{"formula": "amorphous HfO2 film surface with an areal OH density of 6.7/nm²", "case": "reaction [C6H6N]* + InMe3 → Me* + [C6H6N]InMe2 (InMe3 = trimethylindium) at a full inhibitor layer of aniline (bound by aniline + OH* → C6H6N* + H2O; 4.2 per nm²), supercell area 1.19 nm², p_gas = 10 Pa", "xc": "transition-state theory on HSE06-D3(BJ)//r²SCAN+rVV10", "remark": "not checked against measurements; one patch of a glass that a learned potential made; with estimated vibrations", "log10 of the net rate per site in s⁻¹ at 150 °C, ignoring competing reactions": -17.7, "log10 of the net rate per site in s⁻¹ at 250 °C, ignoring competing reactions": -14.9, "log10 of the net rate per site in s⁻¹ at 350 °C, ignoring competing reactions": -13.0}